DFT results

| formula | space group | case | functional | remark | result |
|---|---|---|---|---|---|
| WVTiC3 | P-6 | - | r²SCAN | - | lowest optical phonon at the zone centre (negative if imaginary) 155.1 cm⁻¹ |
| SrCuGa3 | I4mm | - | HSE | - | lowest optical phonon at the zone centre (negative if imaginary) 87.74 cm⁻¹ |
| In2GaP2As | Cm, No. 8 | - | PET-OMat-S (machine-learned potential) | - | lowest optical phonon at the zone centre (negative if imaginary) 58.59 cm⁻¹; mean lattice thermal conductivity at 300 K 21.36 W/(m K); mean lattice thermal conductivity at 300 K with a single isotope of each element 21.50 W/(m K) |
| carbon diselenide | Cmce, No. 64 | at 4.5 GPa | PET-OMAD-S+D3(BJ) (machine-learned potential) | doubtful: it relaxed to a cell whose proportions differ from the given one's by over 8% | lowest optical phonon at the zone centre (negative if imaginary) 59.80 cm⁻¹ |
| InAl2B2N5 | Imm2 | - | GGA-PBEsol | - | lowest optical phonon at the zone centre (negative if imaginary) 134.4 cm⁻¹ |
| HgGa4P4Se | R3m | +0.75% biaxial strain in the (0001) plane | r²SCAN | - | lowest optical phonon at the zone centre (negative if imaginary) 24.04 cm⁻¹ |
| CdIn2SnN4 | I-42m, No. 121 | - | GGA-PBEsol | - | lowest optical phonon at the zone centre (negative if imaginary) 106.2 cm⁻¹ |
| BaRuAs | P4/nmm, No. 129 | fixed BaRuP cell | GGA-PBEsol | - | lowest optical phonon at the zone centre (negative if imaginary) 65.47 cm⁻¹ |
| TaPt | Pmma, No. 51 | - | PET-OMAD-S (machine-learned potential) | - | lowest optical phonon at the zone centre (negative if imaginary) 71.85 cm⁻¹ |
| NaLa2TlTe4 | P2/m, No. 10 | - | MACE-MPA-0 (machine-learned potential) | - | lowest optical phonon at the zone centre (negative if imaginary) 32.18 cm⁻¹ |
| Ba4SiGeS4Se4 | Pm, No. 6 | +0.75% [010] uniaxial strain | GGA-PBEsol | - | lowest optical phonon at the zone centre (negative if imaginary) 47.68 cm⁻¹; mean electronic relative permittivity 5.622; long-wavelength refractive index (mean over directions) 2.371 |
| GaAl3N2P2 | P3m1, No. 156 | - | GGA-PBEsol | - | lowest optical phonon at the zone centre (negative if imaginary) 73.24 cm⁻¹ |
| Pb4SSe2Te | R3m, No. 160 | at 6 GPa | SevenNet-0 (machine-learned potential) | - | lowest optical phonon at the zone centre (negative if imaginary) 41.33 cm⁻¹ |
| Mg3RhGa2 | Immm | - | HSE | doubtful: it relaxed to a cell whose proportions differ from the given one's by over 8% | lowest optical phonon at the zone centre (negative if imaginary) 72.73 cm⁻¹ |
| LuGa4N5 | I4/m | - | r²SCAN+D3(BJ)-ATM | - | lowest optical phonon at the zone centre (negative if imaginary) -217.2 cm⁻¹; mean electronic relative permittivity 7.938; long-wavelength refractive index (mean over directions) 2.817 |
| Mo2RhCo | Pmmm | +3.6% uniaxial strain along [001] | GGA-PBEsol | - | lowest optical phonon at the zone centre (negative if imaginary) 136.9 cm⁻¹ |
| SrPd2Al | P63/mmc, No. 194 | - | SevenNet-l3i5 (machine-learned potential) | - | lowest optical phonon at the zone centre (negative if imaginary) 41.68 cm⁻¹ |
| YGa2Ge2 | P-3m1, No. 164 | - | MACE-MPA-0 (machine-learned potential) | - | lowest optical phonon at the zone centre (negative if imaginary) 68.29 cm⁻¹ |
| In5Ga2N5As2 | R3m, No. 160 | at 3 GPa | GGA-PBEsol | - | lowest optical phonon at the zone centre (negative if imaginary) 16.77 cm⁻¹ |
| TiTa2VC2 | Pm, No. 6 | - | PET-OMAD-S (machine-learned potential) | - | lowest optical phonon at the zone centre (negative if imaginary) 133.8 cm⁻¹ |
| MnPd5 | P4/mmm, No. 123 | - | r²SCAN | not the ground state | lowest optical phonon at the zone centre (negative if imaginary) 71.44 cm⁻¹ |
| Zr4AlGe | I422, No. 97 | - | HSE | - | lowest optical phonon at the zone centre (negative if imaginary) 110.5 cm⁻¹ |
| In5N4P | R3m, No. 160 | -1.5% [0001] uniaxial strain | GGA-PBEsol | - | lowest optical phonon at the zone centre (negative if imaginary) 35.54 cm⁻¹ |
| Ni5SiAs | P4/mmm, No. 123 | -1% [001] uniaxial strain | r²SCAN | - | lowest optical phonon at the zone centre (negative if imaginary) 149.3 cm⁻¹ |
| CaIn2SnO6 | R3, No. 146 | at 9 GPa | GGA-PBEsol | - | lowest optical phonon at the zone centre (negative if imaginary) 136.2 cm⁻¹ |
| Hf2SnPtSe8 | P3m1, No. 156 | - | r²SCAN+rVV10 | - | lowest optical phonon at the zone centre (negative if imaginary) 14.69 cm⁻¹ |
| lanthanum hafnate | C2/m, No. 12 | - | r²SCAN+D3(BJ)-ATM | - | lowest optical phonon at the zone centre (negative if imaginary) 73.69 cm⁻¹; mean electronic relative permittivity 3.503; long-wavelength refractive index (mean over directions) 1.872 |
| Nb5Mo3 | P4/mmm, No. 123 | (100) plane strained biaxially by +1% | r²SCAN | - | lowest optical phonon at the zone centre (negative if imaginary) 42.98 cm⁻¹ |
| Heusler TaCo2Al | - | -0.75% [110] uniaxial strain | HSE | - | lowest optical phonon at the zone centre (negative if imaginary) 195.9 cm⁻¹ |
| Cs2LiAuF6 | I4/mmm, No. 139 | - | r²SCAN | - | lowest optical phonon at the zone centre (negative if imaginary) 56.92 cm⁻¹; mean electronic relative permittivity 2.571; long-wavelength refractive index (mean over directions) 1.603; birefringence (extraordinary less ordinary index) -0.112 |
| A15 Ta3Au | Pm-3n | +1% uniaxial strain along [001], other dimensions held | r²SCAN | - | lowest optical phonon at the zone centre (negative if imaginary) 71.87 cm⁻¹ |
| Ga2Al3P3As2 | R3m, No. 160 | ε_biax = +1% in the (0001) plane, all other strains zero | GGA-PBEsol | - | lowest optical phonon at the zone centre (negative if imaginary) 49.84 cm⁻¹ |